First-principles data

Formula; System; Functional; Remark; Result
rearranged, fluorinated (-111) surface of monoclinic HfO2 with fluorine on it, after exchange of 2.3 oxygen atoms per square nanometer for 2 F each; reaction O(surface) + F2(g) → 2 F(surface) + 1/2 O2(g), cell area 1.31 nm²; r2SCAN+rVV10; "not checked against measurements; a rebuilt layer, which a real surface needn't reach"; mean reaction energy (from zero up to this coverage) -4.57 eV
reconstructed, initially clean β-Si3N4(0001) slab with 3 Cl substituted for each of 0.7 N atoms per nm²; reaction N(surface) + 3 HCl(g) → 3 Cl(surface) + NH3(g), cell area 1.50 nm²; rev-vdW-DF2//r2SCAN+rVV10; "not checked against measurements; a rebuilt layer, which a real surface needn't reach; its edge-sharing tetrahedra may be unusually reactive"; mean reaction energy (from zero up to this coverage) -5.92 eV
partially F-substituted Si(100)-(2×1) with one OH and one H per dimer and all OH on the same side of the row, 3.4 OH nm⁻² exchanged for F; reaction OH(surface) + HF(g) → F(surface) + H2O(g), cell area 1.18 nm²; rev-vdW-DF2//r2SCAN+rVV10; r2SCAN+rVV10 missed its lab check on metals; "mean reaction energy (from zero up to this coverage) -0.34 eV; mean reaction energy (from 2.5 per nm² up to this coverage) -0.35 eV"
AlN(10-10), with one F on each top Al and one H on each top N, after adsorbing 4.3 HF per nm²; reaction HF(g) → HF(surface, split or whole), cell area 0.93 nm²; r2SCAN+rVV10; "not checked against measurements; a rebuilt layer, which a real surface needn't reach"; "mean reaction energy (from zero up to this coverage) -1.13 eV; mean reaction energy (from 2.2 per nm² up to this coverage) -1.19 eV"
fluorinated (110) surface of rutile SnO2, with initial terminal and bridging F coverages of 4.7 and 4.7 nm⁻², respectively, after substituting 2 F for each of 1.6 O per nm²; reaction O(surface) + 2 HF(g) → 2 F(surface) + H2O(g), cell area 1.29 nm²; r2SCAN+rVV10; "not checked against measurements; a rebuilt layer, which a real surface needn't reach; sensitive to the slab's thickness"; "mean reaction energy (from zero up to this coverage) -0.10 eV; mean reaction energy (from 0.8 per nm² up to this coverage) -0.35 eV"
initially clean Al(110) after adsorption of 13.3 H atoms per nm²; reaction 1/2 H2(g) → H(surface), cell area 0.90 nm²; RPBE//r2SCAN+rVV10; "r2SCAN+rVV10 missed its lab check; a rebuilt layer, which a real surface needn't reach"; "mean reaction energy (from zero up to this coverage) 0.12 eV; mean reaction energy (from 8.9 per nm² up to this coverage) 0.13 eV"
hydroxylated anatase TiO2 (001) slab, 4.7 terminal OH per nm², 0.8 OH per nm² replaced by Cl; reaction OH(surface) + HCl(g) → Cl(surface) + H2O(g), cell area 1.28 nm²; RPBE//r2SCAN+rVV10; "not checked against measurements; a rebuilt layer, which a real surface needn't reach"; mean reaction energy (from zero up to this coverage) -0.15 eV
HF-covered GaN(10-10) (9.1 HF/nm², initially bare); reaction HF(g) → HF(surface, split or whole), cell area 0.99 nm²; HSE06//r2SCAN+rVV10; "not checked against measurements; a rebuilt layer, which a real surface needn't reach"; "mean reaction energy (from zero up to this coverage) -1.93 eV; mean reaction energy (from 6.1 per nm² up to this coverage) -0.54 eV"